According to rev-vdW-DF2//r²SCAN+rVV10, the reaction O-H* + Hf(NO3)4 → O-Hf(NO3)3* + HNO3 at a full inhibitor layer of butanethiol (bound by BuSH + OH* → C4H9S* + H2O; 3.3 per nm²), less one molecule per cell, on a-HfO2 with a surface OH coverage of 6.7 per nm² (1.19 nm² cell) (remark: not checked against measurements; one patch of a glass that a learned potential made) has a reaction energy (from the separated reactants to the separated products) of -0.47 eV. At the RPBE//r²SCAN+rVV10 level, an inhibitor layer of iodoethane (bound by EtI → C2H5* + I*) on clean TiN(100) (1.78 nm² cell) (remark: r2SCAN+rVV10 missed its lab check on layers' densities and losses; its electronic state is in doubt) shows a saturation coverage (until sites run out or further molecules gain over 0.6 eV less than the first) of 1.7 molecules per nm². According to r²SCAN+rVV10, the reaction O-H* + AlHMe2 → O-AlHMe* + CH4 (AlHMe2 = hydridodimethylaluminium) on a-SiO2 with a surface OH coverage of 4.1 per nm² (1.45 nm² cell) (remark: one patch of a glass that a learned potential made; the slab has a lower form) has a length of the new Al-O bond in the product of 1.74 Å.